Calculated properties

| formula | symmetry | case | theory | remark | result |
|---|---|---|---|---|---|
| Cd7ZnTe8 | P3m1 | - | Stillinger-Weber (force field) | - | elastic stiffness c44 17.50 GPa; Hill-averaged Poisson ratio 0.304; polycrystalline longitudinal elastic wave velocity v_l 3.476 km s⁻¹; polycrystalline transverse sound velocity 1.845 km s⁻¹; Debye temperature from elastic constants 191.0 K |
| K2NaCl3 | P-3m1, No. 164 | +1.5% biaxial strain parallel to (0001), zero out-of-plane strain | GGA-PBE | - | calculated electronic band gap 4.88 eV |
| BiAsTa2O4S4 | - | 2D slab, using the BiPTa2O4S4 cell parameters | WC | doubtful | ionisation energy 6.22 eV |
| Sn4As | I4/mmm, No. 139 | using the Bi4As cell parameters | AM05 | - | density of states within about 0.2 eV of the Fermi energy 0.596 states/eV per atom |
| InAlPSb | R3m | +2% uniaxial strain along [11-20], other dimensions held | GGA-PBE | - | calculated electronic band gap 0.00 eV |
| NaLiNi2O4 | C2/m, No. 12 | +2% biaxial strain parallel to (001) | GGA-PBE | - | average volume per atom 9.7 Å^3/atom |
| MoWRu4Co2 | P-6m2, No. 187 | -1% biaxial strain parallel to (0001) | revPBE | - | magnetic moment per atom 0.39 μ_B/atom |
| MgAl2ZrO6 | P4/mmm | - | GGA-PBEsol | - | average volume per atom 9.5 Å^3/atom |
| Ge4SSe3 | Pm, No. 6 | +1% biaxial strain parallel to (001) | rev-vdW-DF2 | - | average volume per atom 23.3 Å^3/atom |
| A15 Nb3Sb | - | uniaxial strain ε = +2% along [110] | RPBE | doubtful | density of states within about 0.2 eV of the Fermi energy 0.483 states/eV per atom |
| Mn2CoSn3O9 | C2/c, No. 15 | - | PBE+U | - | largest atomic spin magnetic moment 4.600 μB |
| Sn3Si5 | P3m1, No. 156 | - | PET-MAD-S 1.6 (machine-learned potential) | - | incompressibility 63 GPa |
| Sn4ZnSe5 | I4/mmm | at 6 GPa | GGA-PBE | doubtful | density of states within about 0.2 eV of the Fermi energy 0.138 states/eV per atom |
| HfTi3N2 | Amm2 | +1% uniaxial strain along [010] | RPBE | - | average volume per atom 13.6 Å^3/atom |
| MgCo2 | P6_3/mmc, No. 194 | FM ordering | GGA-PBE | - | density of states within about 0.4 eV of the Fermi energy 1.122 states/eV per atom; spin polarization around the Fermi energy -43.83 %; largest atomic spin magnetic moment 1.236 μB |
| Co2NiCu2 | P3m1, No. 156 | [0001] axis strained by +1.5%, remaining dimensions unchanged | GGA-PBEsol | doubtful | density of states within about 0.2 eV of the Fermi energy 0.853 states/eV per atom; spin polarization around the Fermi energy -61.24 %; strain energy E_s 2.616 meV/atom |
| LaGa2 | Imma, No. 74 | - | GGA-PBEsol | - | density of states within about 0.2 eV of the Fermi energy 0.601 states/eV per atom |
| Pd2GeSi | Pmn2_1, No. 31 | - | GGA-PBE | - | softest optical mode frequency at q = 0 (negative if unstable) 90.08 1/cm |
| zeta′-Ag2Ga | - | at a pressure of 3 GPa | GGA-PBE | doubtful | Fermi-level density of states 0.335 states/eV per atom |
| RuCuAl4 | Cmmm, No. 65 | - | GGA-PBEsol | - | average volume per atom 13.9 Å^3/atom |
| InScO3 | C2/m, No. 12 | - | MACE-MPA-0 (machine-learned potential) | without LO-TO splitting | ω_max(Γ) 617 1/cm |
| TiWTe8 | P422, No. 89 | - | GGA-PBE | - | incompressibility 32 GPa |
| Pb2CGe | R3m | - | SCAN | doubtful: it includes the strain energy of another functional's geometry | E_form 1.00 eV per atom |
| MnPtPdNi | Pmmm, No. 47 | - | GGA-PBEsol | - | average volume per atom 13.2 Å^3/atom |